rev-vdW-DF2 gives the surface reaction hfac(ads) + NH3(ads) → Hhfac(ads) + NH2(ads) on Rh(111) (Hhfac: hexafluoroacetylacetone (enol), hfac: hexafluoroacetylacetonate) (remark: this method missed its lab check; a lower minimum lies just before the saddle) an ETS − EIS, with the reactants adsorbed separately as the initial state of 0.83 eV. r2SCAN predicts that a Zn atom (bonded to 4 O; 1.74 Å from the defect) at an O vacancy holding two H (charge +2; as one H on metal and a hydroxyl; the missing O was bonded to 1 In and 3 Zn; nearest metals Zn at 1.7 Å, Zn at 2.2 Å, Zn at 2.2 Å, In at 2.5 Å and Zn at 3.0 Å) in amorphous In-Ga-Zn oxide (In:Ga:Zn = 2:1:3) (remark: such values missed their lab check; a learned potential made the glass) has a nuclear quadrupole coupling constant C_Q of ⁶⁷Zn of 19.9 MHz and an asymmetry parameter η of the electric field gradient tensor of 0.61.